K2RuBr6 (space group Fm-3m), neutral K interstitial, 36-atom cell; DFT (r2SCAN); density of states within about 0.4 eV of the Fermi level 0.348 states/eV per atom; spin polarisation near the Fermi level -98.06 %; net spin moment of the cell 7 μB; largest spin moment on one atom 1.362 μB
GaZn$_{3}$Ca$_{2}$Ge$_{4}$ (space group P-4m2), neutral Zn$_\text{Ge}$ center (site 3 of 3), 30 atoms per supercell; AM05; density of states within about 0.4 eV of the Fermi level 0.286 states/eV per atom
Ga$_{3}$InNi$_{4}$La$_{2}$ (space group P-4m2), neutral Ga$_\text{La}$ center, 30 atoms per supercell; r²SCAN+rVV10+SOC; density of states within about 0.4 eV of the Fermi level 0.680 states/eV per atom
SnPt$_{2}$Sr$_{5}$ (space group I4/mcm); DFT (r2SCAN); density of states within about 0.4 eV of the Fermi level 0.552 states/eV per atom
AlRhRuTi (space group F-43m); r²SCAN+SOC; density of states within about 0.4 eV of the Fermi level 0.126 states/eV per atom
Nb$_{2}$Ta$_{5}$C$_{7}$ (space group R-3m), B$_\text{C}$ center (site 2 of 4), doped with 4.76% boron; hybrid DFT (HSE06); density of states within about 0.4 eV of the Fermi level 0.268 states/eV per atom
GaInNSb (space group Pmn2$_{1}$), Si$_\text{N}$ center, 1-in-8 replacement; DFT (r2SCAN); density of states within about 0.4 eV of the Fermi level 0.099 states/eV per atom
CV2 (space group P-3m1), Sn substituting for V, 5.56% Sn; hybrid DFT (HSE06) (remark: doubtful: the average over energy may be far from the value at the Fermi level itself, and can even change the other way); density of states within about 0.4 eV of the Fermi level 0.359 states/eV per atom
Cr$_{2}$La$_{2}$CSi$_{2}$ (space group I4/mmm); DFT (PBEsol); density of states within about 0.4 eV of the Fermi level 0.895 states/eV per atom
AgRh$_{3}$Ba$_{8}$ (space group R-3m), neutral Ba$_\text{i}$ center, 24 atoms per supercell; DFT (r2SCAN); density of states within about 0.4 eV of the Fermi level 0.683 states/eV per atom
ScHfZr6 (space group Amm2), Nb substituting for Hf, 1 in 4; r²SCAN+D3(BJ)-ATM; density of states within about 0.4 eV of the Fermi level 0.885 states/eV per atom
Al$_{4}$PtSi (space group P4/mmm), neutral V$_\text{Si}$ center, 24 atoms per supercell; DFT (r2SCAN); density of states within about 0.4 eV of the Fermi level 0.276 states/eV per atom